Computed values

When an isolated neutral I–W atom pair (lowest-lying state found, unrestricted orbitals) is calculated with scalar-relativistic ωB97M-V (remark: unlike r2SCAN's), the excess of α over β electrons at an interatomic distance of 0.5 Å is 3, the excess of α over β electrons at an interatomic distance of 1.8 Å is 3 and the excess of α over β electrons at an interatomic distance of 2 Å is 3.
We ran HSE06 (relaxed in HSE06) on self-trapped holes (a peroxide at charge +2) in amorphous InGaZnO4 of low density (5.24 g/cm³) (on atoms within a few Å of an O site at the top of the valence band, originally bonded to Ga at 1.88 Å, Zn at 1.94 Å, In at 2.01 Å) (remark: a learned potential made the glass; not checked against measurements, and a related check on crystals missed; one site in one model) and found that its effective U of the defect is -0.66 eV.
We ran rev-vdW-DF2 on Ir(CH2CHCH2)(CO)2(a) → Ir(CH2CHCH2)(CO)(a) + CO(a) on the iridium (111) surface (remark: this method puts whole depositions too far uphill) and found that its ΔE_rxn (species adsorbed separately) is -0.30 eV.
We ran transition-state theory on HSE06-D3(BJ)//r²SCAN+rVV10 with a ωB97M-V cluster correction on the etch step (*N)2(*NH)SiF + CHF3(g) → (*N)2SiF2 + *NH(CHF2) (CHF3 breaking the Si-N back bond (to *NH)) on β-Si3N4(0001) with 6.0 NH2 and 6.0 NH per nm² (1.50 nm² cell) (remark: r2SCAN+rVV10 missed its lab check on barriers) and found that its base-10 logarithm of the forward rate per unoccupied site in s⁻¹, from the gas at 1 Torr, 25 °C is -75.5, its base-10 logarithm of the forward rate per unoccupied site in s⁻¹, from the gas at 1 Torr, 250 °C is -42.9, its base-10 logarithm of the forward rate per unoccupied site in s⁻¹, from the gas at 1 Torr, 600 °C is -25.4, its log10(k/s⁻¹) from the adsorbed state at 25 °C is -69.6, its log10(k/s⁻¹) from the adsorbed state at 250 °C is -35.1 and its log10(k/s⁻¹) from the adsorbed state at 600 °C is -16.8.